P31c Si3N4(10-10) on Pbam Bi2Al4O9(010) / r2SCAN+rVV10 with HSE06 band edges / valence-band edge of Si3N4 above that of Bi2Al4O9 0.633 eV / conduction-band edge of Si3N4 above that of Bi2Al4O9 2.92 eV
monolayer MoSeTe stacked on monolayer MoSe2 / r2SCAN+rVV10 with HSE06 band edges / conduction-band edge of MoSeTe above that of MoSe2 0.365 eV
K(110) [Im-3m] deposited on K2S(110) [Fm-3m], fit 2 / r2SCAN+rVV10 / smallest cross-interface atomic separation 3.06 angstrom / interface dipole barrier 0.420 eV
Fddd TiGe2(010) on C2/c Nb2O5(100), fit 2 / r2SCAN+rVV10 (remark: this method failed a lab check: work of separation) / ideal work of separation (W_sep) 1.15 J m⁻²